Relaxed structures from a DFT study of Ta substituting for Si at the (113) twin boundary in C54 TiSi2

They can include metastable forms and reference structures, such as a clean host or a free molecule. Learned potentials proposed many of the starting structures, and made any amorphous part.

A periodic cell (Si63TaTi32), relaxed in r2SCAN:
96
Lattice="9.5577 0 0 4.7789 8.228 8.5215 4.7789 -8.228 8.5215" pbc="T T T"
Ti 2.07 0.155 0.384
Ti 6.843 0.171 0.372
Ti 5.65 -1.895 2.483
Ti 10.421 -1.907 2.517
Si 3.266 -0.567 2.506
Si 8.043 -0.558 2.5
Si 5.658 0.883 2.502
Si 10.432 0.876 2.522
Ti 3.276 2.203 2.545
Ti 8.054 2.214 2.516
Ti 6.8 -3.944 4.524
Ti 11.617 -3.937 4.629
Si 4.441 -2.606 4.611
Si 11.627 -1.158 4.635
Si 6.825 -1.145 4.605
Ti 9.232 0.149 4.643
Ti 4.45 0.179 4.63
Si 6.845 1.507 4.637
Si 11.62 1.498 4.647
Si 9.232 2.942 4.644
Ti 6.857 4.29 4.645
Ti 11.624 4.281 4.65
Si 9.185 -2.665 4.66
Si 4.461 2.955 4.653
Ti 10.461 -6.003 6.745
Si 5.656 -3.217 6.714
Ti 5.623 -6.004 6.781
Si 12.823 -4.654 6.764
Ta 8.038 -4.509 6.767
Si 10.428 -3.221 6.814
Ti 12.822 -1.905 6.762
Ti 8.043 -1.778 6.763
Si 5.637 -0.559 6.755
Si 10.45 -0.559 6.772
Si 8.044 0.923 6.764
Si 12.823 0.891 6.764
Ti 5.656 2.227 6.763
Ti 10.431 2.227 6.764
Si 8.043 3.571 6.764
Si 12.822 3.565 6.764
Si 5.656 5.003 6.765
Si 10.431 5.003 6.763
Ti 12.822 6.344 6.762
Ti 8.043 6.352 6.763
Si 9.213 -6.669 8.882
Si 14.024 -6.728 8.918
Si 11.643 -5.28 8.912
Ti 14.029 -3.937 8.9
Si 6.904 -2.665 8.867
Si 11.645 -2.605 8.912
Si 14.016 -1.158 8.893
Si 9.262 -1.145 8.922
Ti 6.854 0.149 8.885
Ti 11.637 0.179 8.898
Si 9.242 1.506 8.889
Si 14.024 1.498 8.879
Si 6.854 2.942 8.884
Si 11.625 2.954 8.875
Ti 9.23 4.29 8.884
Ti 14.021 4.28 8.88
Si 6.842 5.616 8.894
Si 11.623 5.622 8.878
Si 9.236 7.065 8.891
Si 14.02 7.059 8.891
Si 6.842 -5.334 8.966
Ti 9.287 -3.943 9.005
Si 15.219 -4.674 11.037
Si 12.834 -3.234 11.033
Ti 10.437 -1.895 11.043
Ti 15.224 -1.907 11.009
Si 8.045 -0.557 11.027
Si 12.823 -0.567 11.02
Si 10.429 0.883 11.025
Si 15.212 0.876 11.006
Ti 8.033 2.214 11.011
Ti 12.81 2.204 10.982
Si 10.409 3.533 10.976
Si 15.205 3.552 11.012
Si 8.03 4.993 11.015
Si 12.828 4.996 10.985
Si 10.459 -4.694 11.072
Si 8.037 -3.231 11.064
Ti 14.017 0.155 13.144
Si 16.398 1.501 13.13
Si 9.221 2.949 13.136
Si 14.019 2.899 13.087
Si 9.243 -2.605 13.169
Si 14.024 -2.612 13.153
Si 11.63 -1.165 13.158
Si 16.401 -1.17 13.158
Ti 9.243 0.172 13.158
Si 11.654 1.56 13.168
Si 10.443 -0.541 15.284
Si 15.204 -0.541 15.284
Si 12.823 0.94 15.286
Si 17.601 0.909 15.286

A periodic cell (Si95TaTi48), relaxed in r2SCAN with the first 20 atoms held:
144
Lattice="9.5151 0 0 3.6002 7.5218 0 0 0 28.5201" pbc="T T T"
Si 4.846 6.03 0.62
Si 9.604 6.03 0.62
Si 2.332 2.714 0.798
Si 7.089 2.714 0.798
Si 7.17 7.119 0.988
Si 11.927 7.119 0.988
Ti 4.736 3.611 1.325
Ti 9.494 3.611 1.325
Ti 1.089 0.76 1.959
Ti 5.847 0.76 1.959
Si 5.851 3.106 26.731
Si 10.609 3.106 26.731
Si 4.641 5.986 26.879
Si 9.398 5.986 26.879
Ti 3.598 1.864 27.319
Ti 8.355 1.864 27.319
Si 1.187 0.91 28.019
Si 5.945 0.91 28.019
Ti 2.397 4.916 28.019
Ti 7.155 4.916 28.019
Si 2.35 4.866 2.13
Si 7.108 4.865 2.131
Si 3.526 1.887 2.757
Si 8.282 1.89 2.76
Si 4.795 5.921 3.012
Si 9.553 5.919 3.013
Si 5.934 3.065 3.503
Si 10.69 3.068 3.501
Ti 7.144 7.046 3.665
Ti 11.9 7.047 3.665
Ti 3.538 4.151 4.294
Ti 8.296 4.151 4.3
Si 1.133 0.712 4.488
Si 5.89 0.708 4.491
Si 5.938 5.307 5.116
Si 10.693 5.307 5.118
Si 3.583 1.802 5.259
Si 8.341 1.801 5.266
Si 3.609 6.417 5.825
Si 8.366 6.411 5.834
Ti 5.943 2.94 6.04
Ti 10.702 2.94 6.038
Ti 2.362 0.04 6.616
Ti 7.121 0.033 6.618
Si 3.542 4.102 6.831
Si 8.309 4.095 6.844
Si 4.717 1.18 7.407
Si 9.48 1.186 7.422
Si 5.993 5.207 7.604
Si 10.75 5.192 7.615
Si 2.417 2.298 8.162
Si 7.177 2.289 8.156
Ti 8.347 6.349 8.382
Ti 3.583 6.352 8.361
Ti 4.779 3.425 8.951
Ti 9.531 3.428 8.992
Si 5.943 7.516 9.155
Si 10.703 7.497 9.162
Si 2.379 4.589 9.79
Si 7.139 4.592 9.784
Si 4.807 1.07 9.926
Si 9.565 1.051 9.942
Si 4.823 5.711 10.439
Si 9.591 5.693 10.517
Ti 2.375 2.221 10.704
Ti 7.142 2.254 10.68
Ti 7.195 6.805 11.283
Ti 11.911 6.799 11.304
Si 4.75 3.391 11.495
Si 9.515 3.424 11.567
Si 5.99 0.469 12.082
Si 1.228 0.425 12.212
Si 2.536 4.381 12.434
Si 7.308 4.428 12.434
Si 3.737 1.502 12.618
Si 8.457 1.496 12.603
Ti 4.856 5.535 12.892
Ti 9.567 5.679 13.077
Ti 5.982 2.635 13.739
Ti 10.721 2.588 13.732
Si 12.134 6.483 13.78
Si 7.169 6.653 13.753
Si 3.381 1.524 14.9
Si 8.451 1.472 14.898
Si 6.011 4.884 15.033
Ta 4.83 7.34 15.004
Si 10.756 4.758 15.11
Si 5.968 0.484 15.248
Ti 3.627 4.009 15.51
Ti 8.347 3.932 15.585
Si 10.698 2.488 16.318
Ti 7.35 6.781 16.274
Ti 11.851 6.781 16.29
Si 5.988 2.701 16.377
Si 9.58 5.593 17.09
Si 4.783 5.682 17.068
Si 3.573 1.616 17.291
Si 8.29 1.616 17.29
Si 2.403 4.452 17.752
Si 7.158 4.476 17.777
Ti 1.206 0.491 18.009
Ti 5.962 0.472 17.951
Ti 4.819 3.397 18.565
Ti 9.582 3.354 18.567
Si 7.218 6.812 18.796
Si 11.985 6.797 18.799
Si 2.432 2.223 19.403
Si 7.166 2.211 19.401
Si 4.767 5.733 19.556
Si 9.527 5.704 19.56
Si 4.754 1.104 20.117
Si 9.503 1.106 20.137
Ti 2.416 4.574 20.323
Ti 7.167 4.572 20.324
Ti 5.992 7.487 20.916
Ti 10.749 7.477 20.916
Si 4.809 3.414 21.119
Si 9.568 3.416 21.119
Si 3.637 6.33 21.709
Si 8.395 6.326 21.701
Si 2.369 2.321 21.896
Si 7.129 2.314 21.898
Si 5.948 5.214 22.449
Si 10.706 5.212 22.45
Ti 4.776 1.159 22.658
Ti 9.533 1.159 22.668
Ti 3.593 4.074 23.268
Ti 8.35 4.073 23.267
Si 2.426 0 23.452
Si 10.783 7.52 23.453
Si 5.995 2.906 24.074
Si 10.753 2.909 24.076
Si 3.569 6.438 24.216
Si 8.326 6.439 24.213
Si 3.547 1.805 24.785
Si 8.303 1.804 24.788
Ti 5.999 5.254 24.982
Ti 10.756 5.254 24.982
Ti 1.196 0.701 25.59
Ti 5.953 0.701 25.59
Si 3.614 4.061 25.834
Si 8.371 4.062 25.834
Si 7.152 7.059 26.378
Si 11.909 7.058 26.38

A periodic cell (Si95TaTi48), relaxed in r2SCAN with the first 20 atoms held:
144
Lattice="9.5151 0 0 3.6002 7.5218 0 0 0 28.5201" pbc="T T T"
Si 4.846 6.03 0.62
Si 9.604 6.03 0.62
Si 2.332 2.714 0.798
Si 7.089 2.714 0.798
Si 7.17 7.119 0.988
Si 11.927 7.119 0.988
Ti 4.736 3.611 1.325
Ti 9.494 3.611 1.325
Ti 1.089 0.76 1.959
Ti 5.847 0.76 1.959
Si 5.851 3.106 26.731
Si 10.609 3.106 26.731
Si 4.641 5.986 26.879
Si 9.398 5.986 26.879
Ti 3.598 1.864 27.319
Ti 8.355 1.864 27.319
Si 1.187 0.91 28.019
Si 5.945 0.91 28.019
Ti 2.397 4.916 28.019
Ti 7.155 4.916 28.019
Si 2.354 4.866 2.129
Si 7.112 4.867 2.126
Si 3.527 1.894 2.756
Si 8.285 1.892 2.755
Si 4.797 5.926 3.009
Si 9.558 5.925 3.01
Si 5.941 3.068 3.496
Si 10.698 3.069 3.504
Ti 7.151 7.054 3.658
Ti 11.91 7.052 3.664
Ti 3.545 4.157 4.292
Ti 8.304 4.155 4.288
Si 1.148 0.715 4.491
Si 5.9 0.719 4.485
Si 5.95 5.312 5.094
Si 10.705 5.308 5.106
Si 3.596 1.809 5.256
Si 8.359 1.81 5.258
Si 3.621 6.423 5.828
Si 8.375 6.422 5.811
Ti 5.96 2.951 6.03
Ti 10.723 2.946 6.05
Ti 7.133 0.046 6.609
Ti 2.376 0.053 6.625
Si 3.552 4.108 6.824
Si 8.329 4.11 6.821
Si 4.74 1.194 7.393
Si 9.493 1.194 7.416
Si 5.989 5.22 7.56
Si 10.769 5.216 7.589
Si 7.204 2.298 8.135
Si 2.44 2.299 8.202
Ti 8.377 6.368 8.337
Ti 3.629 6.366 8.377
Ti 4.789 3.444 8.923
Ti 9.561 3.445 8.958
Si 10.728 7.518 9.142
Si 5.993 7.503 9.184
Si 7.14 4.594 9.645
Si 2.424 4.572 9.728
Si 4.818 1.058 9.909
Si 9.657 1.081 9.929
Si 9.589 5.738 10.449
Si 4.834 5.713 10.525
Ti 7.198 2.221 10.673
Ti 2.498 2.239 10.805
Ti 7.205 6.773 11.327
Ti 11.938 6.881 11.305
Si 4.983 3.417 11.377
Si 9.576 3.408 11.513
Si 7.351 4.327 12.025
Si 5.809 0.581 12.097
Si 1.305 0.45 12.182
Si 2.244 4.583 12.185
Si 8.541 1.526 12.644
Ti 9.557 5.683 12.966
Ti 4.821 5.554 13.056
Si 3.64 3.117 13.23
Ta 3.559 0.696 13.795
Ti 6.088 2.712 13.768
Ti 10.679 2.684 13.766
Si 11.993 6.712 13.761
Si 7.289 5.626 13.889
Si 8.268 1.499 14.91
Si 10.773 4.862 15.055
Si 1.425 0.526 15.387
Si 5.742 0.561 15.357
Si 5.837 4.709 15.353
Ti 3.575 3.747 15.701
Ti 8.362 3.922 15.664
Ti 7.214 6.714 16.239
Ti 11.98 6.775 16.235
Si 10.741 2.7 16.431
Si 6.059 2.624 16.504
Si 9.577 5.639 17.04
Si 3.5 1.584 17.143
Si 4.683 5.641 17.124
Si 8.313 1.579 17.318
Si 2.368 4.46 17.817
Si 7.16 4.468 17.828
Ti 1.176 0.462 17.986
Ti 5.947 0.455 17.978
Ti 4.773 3.344 18.596
Ti 9.545 3.356 18.595
Si 7.187 6.818 18.784
Si 11.956 6.799 18.785
Si 2.438 2.188 19.363
Si 7.152 2.199 19.42
Si 4.762 5.685 19.592
Si 9.506 5.706 19.557
Si 4.718 1.093 20.127
Si 9.496 1.095 20.138
Ti 2.393 4.557 20.343
Ti 7.152 4.563 20.343
Ti 5.975 7.467 20.921
Ti 10.731 7.467 20.913
Si 4.796 3.396 21.138
Si 9.559 3.401 21.137
Si 3.613 6.319 21.712
Si 8.38 6.32 21.706
Si 2.352 2.305 21.887
Si 7.113 2.301 21.908
Si 5.929 5.206 22.459
Si 10.687 5.205 22.459
Ti 4.764 1.147 22.671
Ti 9.525 1.148 22.672
Ti 3.576 4.065 23.273
Ti 8.335 4.066 23.273
Si 6.017 7.513 23.457
Si 10.775 7.513 23.456
Si 5.981 2.901 24.08
Si 10.744 2.901 24.074
Si 3.563 6.432 24.22
Si 8.319 6.433 24.218
Si 3.535 1.798 24.79
Si 8.295 1.799 24.79
Ti 5.995 5.248 24.986
Ti 10.753 5.248 24.985
Ti 1.187 0.698 25.592
Ti 5.945 0.698 25.592
Si 3.612 4.059 25.837
Si 8.37 4.059 25.837
Si 7.147 7.056 26.381
Si 11.905 7.056 26.381

A periodic cell (Si95TaTi48), relaxed in r2SCAN with the first 20 atoms held:
144
Lattice="9.5151 0 0 3.6002 7.5218 0 0 0 28.5201" pbc="T T T"
Si 4.846 6.03 0.62
Si 9.604 6.03 0.62
Si 2.332 2.714 0.798
Si 7.089 2.714 0.798
Si 7.17 7.119 0.988
Si 11.927 7.119 0.988
Ti 4.736 3.611 1.325
Ti 9.494 3.611 1.325
Ti 1.089 0.76 1.959
Ti 5.847 0.76 1.959
Si 5.851 3.106 26.731
Si 10.609 3.106 26.731
Si 4.641 5.986 26.879
Si 9.398 5.986 26.879
Ti 3.598 1.864 27.319
Ti 8.355 1.864 27.319
Si 1.187 0.91 28.019
Si 5.945 0.91 28.019
Ti 2.397 4.916 28.019
Ti 7.155 4.916 28.019
Si 2.342 4.865 2.135
Si 7.093 4.867 2.133
Si 3.516 1.894 2.764
Si 8.274 1.89 2.755
Si 4.779 5.916 3.014
Si 9.534 5.924 3.014
Si 5.916 3.069 3.515
Si 10.676 3.066 3.51
Ti 7.121 7.05 3.669
Ti 11.881 7.05 3.668
Ti 3.515 4.155 4.314
Ti 8.27 4.16 4.302
Si 1.102 0.711 4.499
Si 5.857 0.715 4.494
Si 5.903 5.311 5.127
Si 10.663 5.317 5.12
Si 3.552 1.804 5.275
Si 8.294 1.804 5.254
Si 3.574 6.413 5.836
Si 8.333 6.423 5.84
Ti 10.661 2.951 6.049
Ti 5.904 2.948 6.062
Ti 2.322 0.04 6.647
Ti 7.064 0.059 6.636
Si 8.244 4.107 6.829
Si 3.508 4.094 6.872
Si 9.416 1.176 7.376
Si 4.663 1.229 7.458
Si 5.917 5.196 7.631
Si 10.692 5.22 7.606
Si 2.374 2.286 8.168
Si 7.111 2.302 8.217
Ti 3.529 6.346 8.378
Ti 8.275 6.393 8.394
Ti 9.486 3.431 8.92
Ti 4.715 3.465 9.086
Si 7.029 0.016 9.164
Si 5.889 7.491 9.216
Si 7.186 4.527 9.668
Si 9.483 1.023 9.843
Si 2.341 4.572 9.775
Si 4.715 1.101 10.002
Si 9.491 5.82 10.507
Si 4.639 5.907 10.578
Ti 2.146 2.17 10.692
Ti 7.201 2.187 10.841
Ti 11.779 6.809 11.288
Si 9.672 3.591 11.363
Ti 7.169 6.766 11.363
Si 5.933 4.221 11.63
Si 9.473 1.116 12.318
Ta 4.124 2.413 12.287
Si 2.521 4.47 12.285
Si 5.937 0.489 12.381
Si 2.296 0.622 12.972
Ti 9.644 5.608 13.021
Si 8.251 3.311 13.077
Ti 4.751 5.814 13.198
Si 7.279 5.5 13.634
Ti 10.753 2.782 13.777
Si 11.87 6.698 13.759
Ti 6.071 2.772 13.95
Si 3.813 1.487 14.735
Si 8.48 1.496 14.741
Si 6.022 0.356 15.122
Si 10.87 4.896 15.117
Si 1.353 0.339 15.29
Si 5.938 4.857 15.341
Ti 3.68 3.859 15.639
Ti 8.436 3.897 15.62
Ti 7.36 6.778 16.169
Ti 12.142 6.778 16.223
Si 1.349 2.658 16.383
Si 6.1 2.63 16.49
Si 9.648 5.64 17.034
Si 3.622 1.637 17.196
Si 8.381 1.62 17.2
Si 4.786 5.641 17.169
Si 2.471 4.461 17.793
Si 7.234 4.472 17.793
Ti 1.279 0.489 17.944
Ti 6.043 0.461 17.916
Ti 4.87 3.371 18.603
Ti 9.635 3.361 18.559
Si 7.267 6.817 18.735
Si 12.031 6.821 18.756
Si 2.513 2.206 19.386
Si 7.259 2.202 19.381
Si 9.586 5.715 19.539
Si 4.844 5.707 19.602
Si 4.817 1.095 20.096
Si 9.574 1.102 20.109
Ti 2.463 4.575 20.328
Ti 7.223 4.573 20.32
Ti 6.061 7.48 20.902
Ti 10.812 7.473 20.895
Si 4.86 3.406 21.133
Si 9.617 3.412 21.112
Si 3.678 6.334 21.706
Si 8.45 6.324 21.691
Si 2.407 2.314 21.884
Si 7.166 2.31 21.881
Si 5.993 5.213 22.447
Si 10.746 5.21 22.447
Ti 4.811 1.153 22.654
Ti 9.569 1.159 22.657
Ti 3.629 4.072 23.266
Ti 8.388 4.069 23.262
Si 7.213 -0.001 23.443
Si 6.055 7.521 23.445
Si 6.028 2.904 24.071
Si 10.786 2.906 24.071
Si 3.594 6.436 24.213
Si 8.349 6.436 24.207
Si 3.574 1.801 24.781
Si 8.331 1.801 24.782
Ti 6.013 5.254 24.98
Ti 10.771 5.254 24.98
Ti 1.219 0.699 25.586
Ti 5.976 0.698 25.586
Si 3.622 4.06 25.832
Si 8.379 4.06 25.831
Si 7.163 7.059 26.373
Si 11.921 7.06 26.374

A periodic cell (Si95TaTi48), relaxed in r2SCAN with the first 20 atoms held:
144
Lattice="9.5151 0 0 3.6002 7.5218 0 0 0 28.5201" pbc="T T T"
Si 4.846 6.03 0.62
Si 9.604 6.03 0.62
Si 2.332 2.714 0.798
Si 7.089 2.714 0.798
Si 7.17 7.119 0.988
Si 11.927 7.119 0.988
Ti 4.736 3.611 1.325
Ti 9.494 3.611 1.325
Ti 1.089 0.76 1.959
Ti 5.847 0.76 1.959
Si 5.851 3.106 26.731
Si 10.609 3.106 26.731
Si 4.641 5.986 26.879
Si 9.398 5.986 26.879
Ti 3.598 1.864 27.319
Ti 8.355 1.864 27.319
Si 1.187 0.91 28.019
Si 5.945 0.91 28.019
Ti 2.397 4.916 28.019
Ti 7.155 4.916 28.019
Si 2.346 4.867 2.13
Si 7.104 4.868 2.126
Si 3.523 1.893 2.758
Si 8.28 1.892 2.757
Si 4.788 5.923 3.011
Si 9.547 5.924 3.01
Si 5.926 3.073 3.5
Si 10.685 3.07 3.504
Ti 7.136 7.053 3.661
Ti 11.893 7.052 3.663
Ti 3.53 4.157 4.299
Ti 8.288 4.16 4.292
Si 1.122 0.716 4.489
Si 5.88 0.719 4.485
Si 5.928 5.318 5.114
Si 10.683 5.314 5.115
Si 3.569 1.808 5.26
Si 8.327 1.815 5.258
Si 3.597 6.422 5.828
Si 8.352 6.429 5.826
Ti 10.69 2.949 6.04
Ti 5.928 2.954 6.034
Ti 7.106 0.049 6.607
Ti 2.346 0.05 6.621
Si 3.531 4.104 6.84
Si 8.291 4.117 6.827
Si 4.701 1.198 7.41
Si 9.461 1.196 7.403
Si 5.974 5.215 7.606
Si 10.732 5.214 7.606
Si 7.164 2.315 8.141
Si 2.398 2.305 8.179
Ti 3.565 6.366 8.369
Ti 8.324 6.368 8.365
Ti 4.764 3.437 8.966
Ti 9.511 3.45 8.964
Si 7.062 0.013 9.134
Si 5.924 7.518 9.163
Si 2.36 4.582 9.778
Si 7.117 4.62 9.785
Si 4.787 1.068 9.925
Si 9.532 1.102 9.918
Si 4.808 5.7 10.467
Si 9.57 5.722 10.482
Ti 2.356 2.249 10.738
Ti 7.103 2.277 10.665
Ti 11.912 6.822 11.211
Ti 7.143 6.832 11.32
Si 4.705 3.441 11.535
Si 9.531 3.451 11.529
Si 1.111 0.411 12.087
Si 6.048 0.45 12.146
Si 7.291 4.428 12.394
Si 2.497 4.474 12.533
Si 3.769 1.509 12.637
Si 8.402 1.628 12.616
Ti 4.859 5.594 12.987
Ti 9.536 5.607 13.033
Ti 5.985 2.638 13.732
Ti 10.695 2.594 13.762
Si 7.222 6.624 13.763
Ta 12.019 6.83 13.822
Si 3.405 1.472 14.885
Si 8.316 1.603 14.948
Si 6.053 4.825 15.066
Si 10.793 4.883 15.067
Si 6.093 0.229 15.185
Si 1.115 0.255 15.256
Ti 3.622 3.933 15.553
Ti 8.414 3.937 15.608
Ti 7.298 6.757 16.234
Si 6.006 2.614 16.346
Si 10.76 2.649 16.406
Ti 12.024 6.784 16.419
Si 4.859 5.602 17.049
Si 9.622 5.608 17.084
Si 3.582 1.581 17.271
Si 8.347 1.625 17.353
Si 2.441 4.433 17.79
Si 7.198 4.434 17.79
Ti 5.998 0.457 17.948
Ti 1.221 0.457 17.951
Ti 4.848 3.335 18.574
Ti 9.605 3.368 18.611
Si 7.241 6.788 18.769
Si 12.002 6.798 18.867
Si 2.453 2.186 19.401
Si 7.19 2.198 19.424
Si 4.809 5.683 19.549
Si 9.552 5.712 19.571
Si 4.774 1.079 20.118
Si 9.536 1.098 20.141
Ti 2.438 4.548 20.343
Ti 7.195 4.561 20.336
Ti 6.02 7.458 20.912
Ti 10.771 7.471 20.942
Si 4.835 3.394 21.124
Si 9.59 3.405 21.145
Si 3.663 6.317 21.707
Si 8.417 6.317 21.71
Si 2.388 2.295 21.9
Si 7.149 2.304 21.914
Si 5.965 5.201 22.454
Si 10.723 5.207 22.462
Ti 4.794 1.146 22.667
Ti 9.551 1.146 22.675
Ti 3.608 4.062 23.267
Ti 8.364 4.067 23.277
Si 6.04 7.509 23.453
Si 10.799 7.511 23.469
Si 6.005 2.901 24.081
Si 10.767 2.9 24.079
Si 3.581 6.427 24.218
Si 8.338 6.431 24.221
Si 3.557 1.796 24.786
Si 8.314 1.799 24.791
Ti 6.008 5.248 24.987
Ti 10.766 5.246 24.991
Ti 1.205 0.697 25.59
Ti 5.96 0.698 25.594
Si 3.619 4.057 25.835
Si 8.376 4.058 25.839
Si 7.156 7.057 26.38
Si 11.913 7.057 26.381

A periodic cell (Si95TaTi48), relaxed in r2SCAN with the first 20 atoms held:
144
Lattice="9.5151 0 0 3.6002 7.5218 0 0 0 28.5201" pbc="T T T"
Si 4.846 6.03 0.62
Si 9.604 6.03 0.62
Si 2.332 2.714 0.798
Si 7.089 2.714 0.798
Si 7.17 7.119 0.988
Si 11.927 7.119 0.988
Ti 4.736 3.611 1.325
Ti 9.494 3.611 1.325
Ti 1.089 0.76 1.959
Ti 5.847 0.76 1.959
Si 5.851 3.106 26.731
Si 10.609 3.106 26.731
Si 4.641 5.986 26.879
Si 9.398 5.986 26.879
Ti 3.598 1.864 27.319
Ti 8.355 1.864 27.319
Si 1.187 0.91 28.019
Si 5.945 0.91 28.019
Ti 2.397 4.916 28.019
Ti 7.155 4.916 28.019
Si 2.344 4.868 2.13
Si 7.101 4.868 2.128
Si 3.522 1.894 2.757
Si 8.28 1.894 2.757
Si 4.785 5.924 3.011
Si 9.543 5.925 3.011
Si 5.923 3.073 3.503
Si 10.682 3.073 3.503
Ti 7.132 7.054 3.662
Ti 11.889 7.055 3.663
Ti 3.527 4.161 4.298
Ti 8.283 4.162 4.295
Si 1.118 0.72 4.49
Si 5.873 0.72 4.487
Si 5.922 5.321 5.118
Si 10.679 5.32 5.114
Si 3.561 1.812 5.261
Si 8.318 1.815 5.258
Si 3.587 6.429 5.831
Si 8.344 6.431 5.83
Ti 5.919 2.956 6.037
Ti 10.68 2.957 6.039
Ti 2.338 0.053 6.624
Ti 7.095 0.054 6.615
Si 3.522 4.118 6.839
Si 8.277 4.118 6.832
Si 4.691 1.203 7.411
Si 9.45 1.201 7.404
Si 5.964 5.215 7.609
Si 10.72 5.222 7.602
Si 2.389 2.314 8.161
Si 7.144 2.316 8.152
Ti 3.556 6.372 8.37
Ti 8.312 6.373 8.371
Ti 4.742 3.451 8.982
Ti 9.497 3.46 8.96
Si 2.308 0.004 9.172
Si 7.062 0.009 9.153
Si 2.337 4.623 9.774
Si 7.097 4.62 9.783
Si 4.761 1.085 9.928
Si 9.509 1.092 9.897
Si 4.787 5.71 10.495
Si 9.542 5.73 10.493
Ti 2.325 2.269 10.694
Ti 7.092 2.273 10.679
Ti 7.14 6.809 11.306
Ti 11.893 6.839 11.288
Si 9.459 3.474 11.503
Si 4.726 3.439 11.553
Si 1.177 0.443 12.089
Si 5.933 0.477 12.079
Si 2.471 4.472 12.361
Si 7.249 4.405 12.464
Si 3.686 1.514 12.595
Si 8.448 1.536 12.574
Ti 4.737 5.644 13.037
Ti 9.503 5.672 13.042
Ti 10.718 2.624 13.54
Si 11.882 6.623 13.734
Ti 5.939 2.603 13.761
Si 7.118 6.611 13.758
Si 1.196 0.162 14.736
Si 3.493 1.486 14.872
Si 8.363 1.537 14.864
Si 10.802 4.76 15.041
Si 5.982 4.811 15.07
Si 5.986 0.395 15.268
Ti 8.357 3.978 15.538
Ti 3.647 3.882 15.643
Ta 1.177 2.349 16.223
Ti 7.311 6.751 16.247
Ti 12.115 6.772 16.209
Si 6.056 2.642 16.398
Si 9.656 5.6 17.023
Si 4.858 5.567 17.075
Si 3.574 1.595 17.309
Si 8.357 1.596 17.311
Si 2.391 4.345 17.778
Si 7.226 4.444 17.796
Ti 6.01 0.465 17.931
Ti 1.255 0.365 18.034
Ti 4.864 3.34 18.588
Ti 9.594 3.353 18.626
Si 7.275 6.783 18.785
Si 12.022 6.757 18.777
Si 2.426 2.212 19.392
Si 7.226 2.188 19.413
Si 9.584 5.709 19.548
Si 4.799 5.681 19.58
Si 4.802 1.068 20.125
Si 9.517 1.08 20.142
Ti 2.446 4.556 20.342
Ti 7.212 4.553 20.337
Ti 6.034 7.455 20.911
Ti 10.795 7.455 20.919
Si 4.841 3.388 21.13
Si 9.606 3.398 21.153
Si 3.671 6.311 21.719
Si 8.436 6.313 21.703
Si 2.401 2.294 21.901
Si 7.152 2.292 21.91
Si 5.972 5.196 22.454
Si 10.734 5.203 22.462
Ti 4.8 1.141 22.666
Ti 9.558 1.143 22.678
Ti 3.617 4.059 23.272
Ti 8.369 4.062 23.274
Si 6.047 7.508 23.455
Si 10.804 7.509 23.46
Si 6.012 2.896 24.081
Si 10.773 2.903 24.078
Si 3.585 6.424 24.223
Si 8.343 6.429 24.216
Si 3.562 1.794 24.786
Si 8.32 1.795 24.792
Ti 6.011 5.246 24.988
Ti 10.769 5.247 24.991
Ti 1.209 0.696 25.59
Ti 5.966 0.695 25.592
Si 3.621 4.056 25.837
Si 8.379 4.057 25.837
Si 7.158 7.057 26.379
Si 11.915 7.056 26.384
